Relaxed structures from a DFT study of these cases:
- solid Al(C5H15N2Si)3 (C5H15N2Si has SMILES CN(C)[N-][Si](C)(C)C); molecular crystal, hypothetical packing copied from the In analogue
- gaseous Al(C5H15N2Si)3 (C5H15N2Si has SMILES CN(C)[N-][Si](C)(C)C); hypothetical packing copied from the In analogue

They can include metastable forms, forms that only their symmetry keeps from distorting, and reference structures, such as a clean host or a free molecule. Many lattices were held, and may come from another functional.

The crystal (Al(C5H15N2Si)3), relaxed in rev-vdW-DF2 with the lattice free:
{"group": "P-1", "cell": {"a": 14.169, "b": 14.351, "c": 14.377, "alpha": 71.18, "beta": 72.2, "gamma": 72.19}, "sites": [["Al", "2i", 0.1176, 0.6287, 0.1435], ["Al", "2i", 0.3515, 0.877, 0.3823], ["C", "2i", 0.046, 0.6138, 0.3991], ["C", "2i", 0.0666, 0.1547, 0.0822], ["C", "2i", 0.0688, 0.6029, 0.6834], ["C", "2i", 0.0703, 0.8675, 0.1544], ["C", "2i", 0.0889, 0.1746, 0.8241], ["C", "2i", 0.1006, 0.9224, 0.4163], ["C", "2i", 0.1018, 0.4243, 0.867], ["C", "2i", 0.1225, 0.6774, 0.886], ["C", "2i", 0.1389, 0.8629, 0.5808], ["C", "2i", 0.1415, 0.892, 0.8691], ["C", "2i", 0.1463, 0.4563, 0.3624], ["C", "2i", 0.1464, 0.1854, 0.382], ["C", "2i", 0.1849, 0.0862, 0.5918], ["C", "2i", 0.1861, 0.3818, 0.1073], ["C", "2i", 0.1953, 0.3996, 0.6519], ["C", "2i", 0.308, 0.0746, 0.1774], ["C", "2i", 0.3115, 0.6473, 0.4166], ["C", "2i", 0.3288, 0.914, 0.1451], ["C", "2i", 0.3411, 0.6884, 0.9884], ["C", "2i", 0.3444, 0.6291, 0.1642], ["C", "2i", 0.3499, 0.6163, 0.6687], ["C", "2i", 0.3664, 0.1048, 0.4128], ["C", "2i", 0.3763, 0.4377, 0.9546], ["C", "2i", 0.3802, 0.3558, 0.177], ["C", "2i", 0.3833, 0.1564, 0.8858], ["C", "2i", 0.3886, 0.1311, 0.6784], ["C", "2i", 0.4042, 0.8189, 0.6241], ["C", "2i", 0.4256, 0.9466, 0.8539], ["C", "2i", 0.4353, 0.3631, 0.4408], ["C", "2i", 0.4861, 0.6518, 0.3323], ["H", "2i", 0.0133, 0.6474, 0.7347], ["H", "2i", 0.0215, 0.915, 0.4514], ["H", "2i", 0.0274, 0.3309, 0.6033], ["H", "2i", 0.0275, 0.9356, 0.1816], ["H", "2i", 0.0379, 0.4617, 0.9192], ["H", "2i", 0.0466, 0.6301, 0.6105], ["H", "2i", 0.0529, 0.5826, 0.4782], ["H", "2i", 0.0599, 0.855, 0.6152], ["H", "2i", 0.0639, 0.1282, 0.164], ["H", "2i", 0.0748, 0.6214, 0.9214], ["H", "2i", 0.0795, 0.2367, 0.7552], ["H", "2i", 0.0852, 0.1568, 0.3762], ["H", "2i", 0.0929, 0.8058, 0.2202], ["H", "2i", 0.1009, 0.9857, 0.3481], ["H", "2i", 0.1061, 0.0898, 0.0489], ["H", "2i", 0.1071, 0.0737, 0.6223], ["H", "2i", 0.1083, 0.6544, 0.3553], ["H", "2i", 0.1097, 0.2473, 0.42], ["H", "2i", 0.1124, 0.2122, 0.0498], ["H", "2i", 0.1141, 0.342, 0.8999], ["H", "2i", 0.1184, 0.9506, 0.9112], ["H", "2i", 0.1244, 0.7004, 0.8047], ["H", "2i", 0.1261, 0.9293, 0.7934], ["H", "2i", 0.1311, 0.1042, 0.8013], ["H", "2i", 0.1337, 0.1927, 0.8636], ["H", "2i", 0.1377, 0.3759, 0.184], ["H", "2i", 0.1378, 0.4263, 0.0533], ["H", "2i", 0.1402, 0.8834, 0.0985], ["H", "2i", 0.1436, 0.6192, 0.6705], ["H", "2i", 0.1462, 0.8515, 0.3929], ["H", "2i", 0.1489, 0.3964, 0.3291], ["H", "2i", 0.1512, 0.4225, 0.4419], ["H", "2i", 0.1662, 0.8832, 0.6339], ["H", "2i", 0.1703, 0.4475, 0.864], ["H", "2i", 0.1824, 0.1618, 0.5976], ["H", "2i", 0.1863, 0.2177, 0.3047], ["H", "2i", 0.1869, 0.7887, 0.5684], ["H", "2i", 0.1874, 0.4218, 0.5733], ["H", "2i", 0.2004, 0.6393, 0.8953], ["H", "2i", 0.2118, 0.3165, 0.6775], ["H", "2i", 0.2138, 0.4892, 0.321], ["H", "2i", 0.2145, 0.305, 0.095], ["H", "2i", 0.2243, 0.8613, 0.8593], ["H", "2i", 0.2343, 0.0301, 0.6403], ["H", "2i", 0.2401, 0.0657, 0.2405], ["H", "2i", 0.2553, 0.6477, 0.489], ["H", "2i", 0.2625, 0.4239, 0.6509], ["H", "2i", 0.2647, 0.8914, 0.209], ["H", "2i", 0.2704, 0.6551, 0.694], ["H", "2i", 0.2764, 0.7541, 0.9999], ["H", "2i", 0.2766, 0.6884, 0.1885], ["H", "2i", 0.2798, 0.7111, 0.357], ["H", "2i", 0.2822, 0.1139, 0.1068], ["H", "2i", 0.298, 0.955, 0.0774], ["H", "2i", 0.3031, 0.1506, 0.9175], ["H", "2i", 0.3063, 0.134, 0.7032], ["H", "2i", 0.322, 0.5759, 0.3975], ["H", "2i", 0.3225, 0.852, 0.6481], ["H", "2i", 0.3315, 0.4816, 0.8974], ["H", "2i", 0.337, 0.3427, 0.2563], ["H", "2i", 0.3388, 0.6656, 0.9232], ["H", "2i", 0.3432, 0.9505, 0.8836], ["H", "2i", 0.3483, 0.1216, 0.1911], ["H", "2i", 0.3489, 0.5616, 0.2281], ["H", "2i", 0.3508, 0.5552, 0.6375], ["H", "2i", 0.3638, 0.1799, 0.4201], ["H", "2i", 0.3823, 0.581, 0.7361], ["H", "2i", 0.3826, 0.3141, 0.4874], ["H", "2i", 0.3834, 0.2372, 0.8524], ["H", "2i", 0.3851, 0.8448, 0.1309], ["H", "2i", 0.3981, 0.2081, 0.6373], ["H", "2i", 0.402, 0.1031, 0.3336], ["H", "2i", 0.4034, 0.3592, 0.9464], ["H", "2i", 0.4128, 0.7121, 0.9713], ["H", "2i", 0.4131, 0.6584, 0.1461], ["H", "2i", 0.4156, 0.2812, 0.1603], ["H", "2i", 0.4171, 0.0485, 0.46], ["H", "2i", 0.4171, 0.3955, 0.3657], ["H", "2i", 0.4205, 0.4259, 0.4756], ["H", "2i", 0.4211, 0.0829, 0.6247], ["H", "2i", 0.4216, 0.1282, 0.9491], ["H", "2i", 0.4376, 0.7943, 0.6906], ["H", "2i", 0.4402, 0.8793, 0.5695], ["H", "2i", 0.4415, 0.3445, 0.6571], ["H", "2i", 0.4424, 0.3908, 0.1695], ["H", "2i", 0.4435, 0.4687, 0.9383], ["H", "2i", 0.4537, 0.8982, 0.8006], ["H", "2i", 0.4631, 0.9098, 0.9177], ["H", "2i", 0.466, 0.7149, 0.2671], ["H", "2i", 0.497, 0.5795, 0.3146], ["N", "2i", 0.0083, 0.8406, 0.1076], ["N", "2i", 0.0325, 0.5701, 0.2568], ["N", "2i", 0.0505, 0.5314, 0.3586], ["N", "2i", 0.0659, 0.7528, 0.0674], ["N", "2i", 0.1408, 0.9431, 0.4875], ["N", "2i", 0.2422, 0.963, 0.4408], ["N", "2i", 0.2491, 0.5612, 0.1018], ["N", "2i", 0.3386, 0.6029, 0.0771], ["N", "2i", 0.3774, 0.9782, 0.1663], ["N", "2i", 0.3924, 0.7479, 0.4566], ["N", "2i", 0.4079, 0.6561, 0.4251], ["N", "2i", 0.4222, 0.9242, 0.2536], ["Si", "2i", 0.0668, 0.7918, 0.9385], ["Si", "2i", 0.0796, 0.4627, 0.7357], ["Si", "2i", 0.2343, 0.0816, 0.4556], ["Si", "2i", 0.2973, 0.4377, 0.0864], ["Si", "2i", 0.4267, 0.7062, 0.5733], ["Si", "2i", 0.4475, 0.078, 0.791]]}

A free molecule (1 Al, 15 C, 45 H, 6 N and 3 Si atoms), relaxed in rev-vdW-DF2:
70
pbc="F F F"
H -3.606 -1.301 -0.222
H -4.336 -0.84 1.348
H -2.657 -1.477 1.293
H -1.986 0.703 2.484
H -3.705 1.224 2.391
H -2.424 2.236 1.665
H 0.593 -3.791 -0.132
H -0.721 -4.405 -1.184
H -1.068 -3.126 0.029
H -1.943 -1.739 -1.953
H -1.466 -3.087 -3.043
H -0.798 -1.451 -3.302
H -0.656 -0.975 3.655
H 0.476 -2.33 3.958
H -0.41 -2.234 2.399
H 1.909 -2.305 1.287
H 2.641 -2.321 2.929
H 3.073 -1.031 1.771
H 0.154 2.303 -2.163
H -0.873 2.326 -3.61
H -0.201 0.785 -3.028
H -3.237 -0.187 -3.167
H -3.887 1.441 -3.467
H -4.425 0.525 -2.043
H -3.656 3.158 -0.465
H -3.07 3.82 -2.009
H -1.995 3.803 -0.595
H 3.584 -2.757 -0.308
H 4.28 -2.668 -1.943
H 2.826 -3.649 -1.654
H 2.485 1.251 -1.506
H 4.065 0.447 -1.574
H 3.109 0.39 -0.075
H 1.641 -2.021 -4.096
H 3.157 -1.09 -4.111
H 1.601 -0.237 -4.022
H -0.808 2.183 3.889
H 0.674 2.991 4.45
H 0.465 1.247 4.718
H 3.325 1.03 3.382
H 3.25 2.787 3.118
H 3.582 1.705 1.748
H 1.262 2.897 0.159
H 0.915 4.018 1.489
H -0.385 2.997 0.832
N -2.945 0.522 0.574
N 0.038 -2.523 -1.706
N 1.191 -0.836 2.675
N -1.75 0.544 -0.267
N 0.654 -1.353 -1.082
N 0.693 0.143 1.712
Al -0.152 -0.251 0.136
C -3.406 -0.843 0.757
C -2.747 1.202 1.847
C -0.307 -3.508 -0.696
C -1.107 -2.177 -2.538
C 0.094 -1.633 3.195
C 2.254 -1.67 2.129
C -0.629 1.745 -2.704
C -3.553 0.747 -2.678
C -2.776 3.233 -1.123
C 3.333 -2.711 -1.378
C 3.042 0.359 -1.172
C 2.142 -1.133 -3.681
C 0.281 2.064 4.002
C 2.998 1.809 2.676
C 0.684 3.016 1.09
Si -2.179 1.529 -1.655
Si 2.25 -1.23 -1.803
Si 1.143 1.708 2.367
